Simulation summary

Calculations on a cadmium-on-hafnium substitution in HZO (space group P2_1, no. 4) (chemically ordered alloy) with r2SCAN with HSE06 band edges (remark: a charge may not be stable; such peaks were too low in GaN) yield a vertical emission energy for radiative electron capture by the -1 state of 4.05 eV.